Computed values

formula & symmetry & method & largest atomic moment [μB] & magnetisation [T] & size of the spin polarisation at Fermi level [%] & lead of parallel spins over the best other order [meV per magnetic atom] \\
\hline
MnFeNi$_{6}$ & P4/mmm, tetragonal & r2SCAN meta-GGA & 3.57 & 1.44 & 31 & 63 \\